PBEsol+D3(BJ) gives rhombohedral HgBe3S2Te2 (R3m, no. 160) a me* of 0.21 m_0.